Calculated properties

Compound; Symmetry; measured; Theory; ρ_calc [g/cm³]; Mean distance to the closest neighbouring atom [angstrom]; Lattice parameter a [angstrom]; c lattice constant [angstrom]; Mean distance between the sulfur site and the 4 closest atoms [angstrom]
ordered Cd0.8Hg0.2S; I-4m2; Cd0.8Hg0.2S (phase not stated): density = 5.492 g/cm³ (orthorhombic, calculated from X-ray cell); DFT-r2SCAN; 5.275; 2.547; 4.167; 29.39; 2.550